DFT results

the reaction Al(C2H5)3* → Al(C2H5)2* + C2H5* on Al/Sc-terminated Al3Sc(111) precovered with 2.5 Me-amd per nm², 2.03 nm² cell, Me-amd: N,N'-dimethylacetamidinate; rev-vdW-DF2 (remark: the layer rearranges into a higher form than its reference, and a lower one may exist); Al-C distance in the transition state (breaking bond) 2.52 Å; magnitude of the transition state's imaginary frequency (rigid slab) 149 cm-1; net Bader charge on the adsorbate in the transition state -1.00 e; zero-point correction to the forward barrier -0.04 eV
the reaction Al(CH3CH(CH2)CH3)* → Al* + CH3CH(CH2)CH3* on Al-terminated NiAl(100); rev-vdW-DF2 (remark: the barrier may be too low, as DFT didn't follow the whole path); Al-C distance in the transition state (breaking bond) 2.61 Å; magnitude of the transition state's imaginary frequency (rigid slab) 24 cm-1; net Bader charge on the adsorbate in the transition state -0.70 e; zero-point correction to the forward barrier -0.06 eV